Calculations on Na3CeZr2Te6 (C2/m, no. 12) with r2SCAN+rVV10 yield a d_NN(Zr–Te) of 2.94 angstrom, a d_NN(Na–Te) of 3.07 angstrom and a d_NN(Ce–Te) of 3.14 angstrom.
With r2SCAN, we obtain for V12CoSi3 (Pmmm, no. 47) a shortest V–V bond length of 2.18 angstrom, a d_NN(V–Co) of 2.57 angstrom and a d_NN(V–Si) of 2.57 angstrom.
With r2SCAN, we obtain for ScFe12 (I4/mmm, no. 139) a shortest Fe–Fe bond length of 2.38 angstrom and a d_NN(Sc–Fe) of 2.98 angstrom.
With r2SCAN+rVV10, we obtain for C20H13ClS (P-1, no. 2) a d_NN(C–H) of 1.08 angstrom, a shortest C–C bond length of 1.37 angstrom, a d_NN(C–Cl) of 1.74 angstrom and a d_NN(C–S) of 1.77 angstrom.
With r2SCAN, we obtain for Sc2MgSn2 (P4/mbm, no. 127) a shortest Sn–Sn bond length of 2.81 angstrom, a d_NN(Mg–Sn) of 2.90 angstrom and a d_NN(Sc–Sn) of 2.93 angstrom.
Calculations on SmHoO2Se (P21/m) with r2SCAN yield a d_NN(Ho–O) of 2.19 angstrom, a d_NN(Sm–O) of 2.27 angstrom and a d_NN(Ho–Se) of 2.95 angstrom.
Calculations on ordered LiTa0.5Nb0.5OsSi (P-4m2, no. 115) with r2SCAN yield a d_NN(Li–Nb) of 2.61 angstrom, a d_NN(Li–Si) of 2.61 angstrom, a d_NN(Os–Si) of 2.62 angstrom and a d_NN(Ta–Os) of 2.62 angstrom.
With r2SCAN, we obtain for ordered Zr0.5Ti0.5AgGe2 (P4mm, no. 99) a shortest Ag–Ag bond length of 2.70 angstrom, a shortest Ge–Ge bond length of 2.70 angstrom, a d_NN(Ag–Ge) of 2.74 angstrom, a d_NN(Ti–Ge) of 2.77 angstrom and a d_NN(Zr–Ge) of 2.80 angstrom.
Calculations on Ti3MoZn2 (P4/mmm, no. 123) with r2SCAN yield a d_NN(Ti–Mo) of 2.69 angstrom and a d_NN(Ti–Zn) of 2.75 angstrom.
Calculations on NbI2Br2 (Immm, no. 71) with r2SCAN+rVV10 yield a d_NN(Nb–Br) of 2.48 angstrom and a d_NN(Nb–I) of 2.76 angstrom.
Calculations on Mg5NiAg4 (P4/mmm) with r2SCAN yield a d_NN(Mg–Ni) of 2.68 angstrom and a d_NN(Mg–Ag) of 2.84 angstrom.
Calculations on La8NiSn2 (C2/m, no. 12) with r2SCAN yield a d_NN(La–Ni) of 2.64 angstrom, a shortest La–La bond length of 3.00 angstrom and a d_NN(La–Sn) of 3.38 angstrom.
Calculations on Ca3La2Mg4 (P-3m1, no. 164) with r2SCAN yield a d_NN(La–Mg) of 3.31 angstrom, a shortest Mg–Mg bond length of 3.35 angstrom and a d_NN(Ca–Mg) of 3.36 angstrom.
With r2SCAN, we obtain for LaAu6In (Pmm2, no. 25) a d_NN(Au–In) of 2.79 angstrom, a shortest Au–Au bond length of 2.82 angstrom and a d_NN(La–Au) of 3.13 angstrom.
With r2SCAN, we obtain for RbTlAgF3 (P2_1/m, no. 11) a d_NN(Tl–F) of 2.28 angstrom, a d_NN(Ag–F) of 2.30 angstrom and a d_NN(Rb–F) of 2.72 angstrom.
With r2SCAN+U, we obtain for YCu3(OH)6Cl3 (P-3m1, no. 164) a d_NN(O–H) of 0.97 angstrom, a d_NN(Cu–O) of 1.97 angstrom, a d_NN(Y–O) of 2.36 angstrom and a d_NN(H–Cl) of 2.37 angstrom.
Calculations on Ba3Cu2RuO9 (P-3m1, no. 164) with r2SCAN yield a d_NN(Ru–O) of 1.92 angstrom, a d_NN(Cu–O) of 1.94 angstrom and a d_NN(Ba–O) of 2.80 angstrom.
With r2SCAN, we obtain for NiGaCm3S7 (P6_3, no. 173) a d_NN(Ga–S) of 2.24 angstrom, a d_NN(Ni–S) of 2.44 angstrom and a Cm–S nearest-neighbor distance of 2.80 angstrom.
With r2SCAN, we obtain for ZrAu2Zn6 (C2/m, no. 12) a shortest Zn–Zn bond length of 2.54 angstrom, a d_NN(Au–Zn) of 2.62 angstrom and a d_NN(Zr–Zn) of 2.83 angstrom.
Calculations on MnVO4·H2O (C2/c, no. 15) with r2SCAN+U yield a d_NN(O–H) of 0.98 angstrom, a d_NN(V–O) of 1.70 angstrom and a d_NN(Mn–O) of 1.89 angstrom.
Calculations on La4Y3S8 (C2/m, no. 12) with r2SCAN+rVV10 yield a d_NN(Y–S) of 2.77 angstrom and a d_NN(La–S) of 2.85 angstrom.
Calculations on NaSbSeS (R3m, no. 160) with r2SCAN yield a d_NN(Sb–S) of 2.80 angstrom, a d_NN(Sb–Se) of 2.87 angstrom and a d_NN(Na–S) of 2.90 angstrom.
Calculations on Li2Tl3NpSe6 (C2/m) with r2SCAN+rVV10 yield a d_NN(Np–Se) of 2.72 angstrom, a d_NN(Li–Se) of 2.79 angstrom and a d_NN(Tl–Se) of 3.05 angstrom.
With r2SCAN, we obtain for Mg3Pt2Ag (P4/mmm, no. 123) a d_NN(Mg–Pt) of 2.70 angstrom and a d_NN(Mg–Ag) of 2.91 angstrom.